Calculated properties

the aqueous cleavage of the Ga-O bond of Ga(OH)2(H2O)-OIn(OH)2(H2O) (a cluster model of an oxide of In, Ga, Zn or Sn, such as IGZO or ITO) by HF with H3O⁺, 3 further explicit waters, etchant at 1 mol/L, its parts already together, a path on which the metal first binds the new group
functional: PBE0-D3(BJ)/SMD//B3LYP-D4
remark: this method missed its lab check; includes the metal's uptake of water; the metal may hold too few waters; forms with a further bridge, which can be much lower, were left out
G(reactant complex) − G(separated reactants) at 25 °C: -87.7 kJ mol⁻¹
ΔG‡(TS1) vs. separated reactants (Ga–F formation, 25 °C): -40.7 kJ mol⁻¹
relative Gibbs energy of intermediate 1 (bond intact, new group other than H2O on the metal center, 25 °C, separated reactants = 0): -105.4 kJ mol⁻¹
Gibbs free energy of the second transition state (H transfer) relative to the separated reactants at 25 °C: -58.1 kJ mol⁻¹
ΔG of the second intermediate vs. separated reactants (bond intact, new ligand other than H2O on the metal, 25 °C): -56.1 kJ mol⁻¹
ΔG_PC relative to isolated reactants (T = 25 °C): -82.9 kJ mol⁻¹

interstitial H near the interface of monoclinic ZrO2(001) on amorphous SiO2, 4.7 Å into the monoclinic ZrO2 from interface 1, bonded to 1 O at charge +1, bonded to 3 Zr at charge -1
functional: HISS
remark: one site in one model; the same calculation in HSE06 missed its lab check
ε(+1/-1) − E_VBM (monoclinic ZrO2): 4.64 eV